{"formula": "tetragonal La4 Ni3 O8", "sg": "I4/mmm", "xc": "PBEsol", "degree of spin polarisation around E_F [%]": -15.20, "maximum atom-resolved spin moment [μB]": 0.286}
{"formula": "(100) tetragonal Co3 Fe1 Sc4 surface", "sg": "I4/mmm", "case": "slab thickness = 6.5 Å", "xc": "r²SCAN+rVV10", "remark": "doubtful", "degree of spin polarisation around E_F [%]": -28.02}
{"formula": "(110) cubic Au2 Mn1 Zn1 surface", "sg": "Fm-3m", "case": "slab thickness = 8.9 Å", "xc": "optPBE-vdW", "remark": "doubtful", "degree of spin polarisation around E_F [%]": -23.64}
{"formula": "(110) tetragonal Al2 Co1 Cu1 Ru2 surface", "sg": "P4/mmm", "case": "slab thickness = 6.1 Å", "xc": "PBEsol", "degree of spin polarisation around E_F [%]": -10.13, "maximum atom-resolved spin moment [μB]": 0.725}
{"formula": "EuCuSb", "sg": "P63/mmc", "case": "Ge substituting for Sb, 1 in 8", "xc": "HSE06", "degree of spin polarisation around E_F [%]": 27.79, "total spin magnetic moment of the cell [μB]": 55.94, "maximum atom-resolved spin moment [μB]": 6.981}
{"formula": "cubic Al3 Fe2 Si1", "sg": "Fd-3m", "case": "Pt incorporated on the Fe sublattice, 1 in every 8 substituted", "xc": "mTASK", "remark": "doubtful", "degree of spin polarisation around E_F [%]": 8.03, "maximum atom-resolved spin moment [μB]": 1.944}
{"formula": "Nb4CrN5", "sg": "I4/m", "case": "(100) surface, 10.3 Å film", "xc": "r2SCAN", "degree of spin polarisation around E_F [%]": 14.25, "maximum atom-resolved spin moment [μB]": 2.982}
{"formula": "rhombohedral Mg1 O4 V2", "sg": "R3m", "case": "neutral Mg monovacancy (4-fold site), 28-atom supercell", "xc": "HSE06", "degree of spin polarisation around E_F [%]": 100, "total spin magnetic moment of the cell [μB]": 14, "maximum atom-resolved spin moment [μB]": 1.627}
{"formula": "rhombohedral Pt3 Ti4", "sg": "R-3", "case": "Mn incorporated on the Ti sublattice (site 2 of 3), 1 in every 16 substituted", "xc": "HSE03", "degree of spin polarisation around E_F [%]": -0.69, "total spin magnetic moment of the cell [μB]": 1.578, "maximum atom-resolved spin moment [μB]": 4.206}
{"formula": "(10-10) rhombohedral Ni1 Pd5 surface", "sg": "R32", "case": "slab thickness = 6.7 Å", "xc": "vdW-DF2", "remark": "doubtful", "degree of spin polarisation around E_F [%]": -51.84}
{"formula": "α-Sn", "case": "Cr substitutional, 1 in every 32 substituted", "xc": "r²SCAN+rVV10", "remark": "doubtful", "degree of spin polarisation around E_F [%]": 28.55, "total spin magnetic moment of the cell [μB]": 3.086}
{"formula": "monoclinic Fe1 Ge3 V4", "sg": "C2/c", "case": "Co incorporated on the Fe sublattice, 1 in every 4 substituted", "xc": "r2SCAN", "remark": "doubtful: the cells may be in different spin or electronic states, so their differences needn't come from the stated change", "degree of spin polarisation around E_F [%]": -7.34, "total spin magnetic moment of the cell [μB]": 10.46}
{"formula": "FeCo4Ga3", "sg": "P4/mmm", "xc": "r2SCAN", "remark": "doubtful", "degree of spin polarisation around E_F [%]": 24.84}
{"formula": "L12 MnPt3", "case": "Si incorporated on the Pt sublattice, 1 in every 24 substituted", "xc": "rMS-RPBEl", "degree of spin polarisation around E_F [%]": 32.05, "total spin magnetic moment of the cell [μB]": 34.21, "maximum atom-resolved spin moment [μB]": 3.947}
{"formula": "tetragonal Cr2 Si2 Yb1", "sg": "I4/mmm", "xc": "PBEsol", "degree of spin polarisation around E_F [%]": 22.17, "maximum atom-resolved spin moment [μB]": 0.184}
{"formula": "(010) orthorhombic Ni2 Pt1 surface", "sg": "Cmcm", "case": "slab thickness = 11.0 Å", "xc": "r²SCAN+rVV10", "remark": "doubtful", "degree of spin polarisation around E_F [%]": -76.93}